First-principles data

* Y3Ir2Ga9 [C2/m], Y_Ir×, supercell of 28 atoms: DFT-r2SCAN average outward breathing displacement of the defect's nearest neighbours 0.104 Å, largest atomic shift in the host crystal 0.261 Å
* In2Ga2P3As [Amm2], neutral Ga vacancy (next to 4 P), 32-atom cell: DFT-r2SCAN average outward breathing displacement of the defect's nearest neighbours -0.021 Å, largest atomic shift in the host crystal 0.113 Å
* MoRh2 [Cmcm], Rh_Mo×, supercell of 36 atoms: DFT-r2SCAN average outward breathing displacement of the defect's nearest neighbours -0.003 Å, largest atomic shift in the host crystal 0.052 Å
* NbRu4CuAl4 [Amm2], Ru_Al× (next to 6 Al, 2 Cu and 6 Ru), supercell of 40 atoms: DFT-r2SCAN average outward breathing displacement of the defect's nearest neighbours -0.008 Å, largest atomic shift in the host crystal 0.115 Å
* Ba3Sc2Cu2O5S2 [I4/mmm], Sc_Cu×, supercell of 28 atoms: DFT-r2SCAN average outward breathing displacement of the defect's nearest neighbours 0.072 Å, largest atomic shift in the host crystal 0.074 Å
* Y4CoGa3 [Pmm2], Co_Ga× (site 2 of 3), supercell of 32 atoms: DFT-r2SCAN (remark: doubtful: the result may have an error that comes from the set-up or the analysis) average outward breathing displacement of the defect's nearest neighbours 0.018 Å
* Fe3RhSb8 [P2/m], V_Fe× (site 1 of 2), supercell of 24 atoms: DFT-PBEsol average outward breathing displacement of the defect's nearest neighbours -0.025 Å, largest atomic shift in the host crystal 0.074 Å
* Sc2IrCu [P4/mmm], V_Ir×, supercell of 32 atoms: DFT-r2SCAN average outward breathing displacement of the defect's nearest neighbours -0.018 Å, largest atomic shift in the host crystal 0.058 Å
* CsCuAs [C2/m], V_As×, supercell of 36 atoms: DFT-r2SCAN average outward breathing displacement of the defect's nearest neighbours 0.051 Å, largest atomic shift in the host crystal 0.166 Å
* Y3Au2Al [P4/mmm], V_Al×, supercell of 24 atoms: DFT-r2SCAN average outward breathing displacement of the defect's nearest neighbours -0.039 Å, largest atomic shift in the host crystal 0.039 Å
* La2Au4InGa3 [P-4m2], V_Au× (site 3 of 3), supercell of 30 atoms: DFT-r2SCAN average outward breathing displacement of the defect's nearest neighbours -0.208 Å, largest atomic shift in the host crystal 0.482 Å
* LiCu3TiTe4 [P-43m], neutral Cu vacancy, 36-atom cell: DFT-r2SCAN average outward breathing displacement of the defect's nearest neighbours 0.010 Å, largest atomic shift in the host crystal 0.079 Å
* B5N3PAs [Imm2], neutral As vacancy, 50-atom cell: DFT-r2SCAN average outward breathing displacement of the defect's nearest neighbours -0.309 Å, largest atomic shift in the host crystal 0.521 Å
* Mg6CrNiO8 [P4/mmm], V_O× (next to 2 Cr and 4 Mg), supercell of 32 atoms: DFT-r2SCAN average outward breathing displacement of the defect's nearest neighbours -0.008 Å, largest atomic shift in the host crystal 0.095 Å
* Ba5AuAg4 [P4/mmm], Ba_Au×, supercell of 40 atoms: DFT-r2SCAN average outward breathing displacement of the defect's nearest neighbours 0.238 Å, largest atomic shift in the host crystal 0.285 Å
* RhZn2Ga [P4/mmm], V_Ga×, supercell of 32 atoms: DFT-r2SCAN average outward breathing displacement of the defect's nearest neighbours -0.039 Å, largest atomic shift in the host crystal 0.122 Å
* Ba2Cu2HfS5 [C2/m], neutral Cu vacancy, 30-atom cell: DFT-r2SCAN average outward breathing displacement of the defect's nearest neighbours 0.013 Å, largest atomic shift in the host crystal 0.115 Å
* Al6P5Sb [C2], neutral Al vacancy (site 3 of 3), 36-atom cell: DFT-r2SCAN average outward breathing displacement of the defect's nearest neighbours 0.170 Å, largest atomic shift in the host crystal 0.876 Å
* BaHOCl [Pnma], neutral O vacancy, 32-atom cell: DFT-r2SCAN average outward breathing displacement of the defect's nearest neighbours -1.053 Å, largest atomic shift in the host crystal 1.064 Å
* Sr2ZnAsBi [Cmc21], neutral Sr vacancy (10-fold site), 30-atom cell: DFT-r2SCAN (remark: doubtful: the result may have an error that comes from the set-up or the analysis) average outward breathing displacement of the defect's nearest neighbours 0.168 Å
* Ba3Mg2Zn [P4/mmm], Ba_Mg×, supercell of 24 atoms: DFT-r2SCAN average outward breathing displacement of the defect's nearest neighbours 0.081 Å, largest atomic shift in the host crystal 0.169 Å
* CsNa2YBr6 [R3], neutral Br-on-Na antisite (site 2 of 2), 30-atom cell: DFT-HSE06 average outward breathing displacement of the defect's nearest neighbours 0.095 Å, largest atomic shift in the host crystal 1.068 Å
* CoPdNi10 [Imm2], neutral Co-on-Ni antisite (site 4 of 7), 36-atom cell: DFT-r2SCAN average outward breathing displacement of the defect's nearest neighbours -0.005 Å, largest atomic shift in the host crystal 0.014 Å
* Ni4Ga3Ge [R3], neutral Ge vacancy, 32-atom cell: DFT-r2SCAN average outward breathing displacement of the defect's nearest neighbours -0.028 Å, largest atomic shift in the host crystal 0.138 Å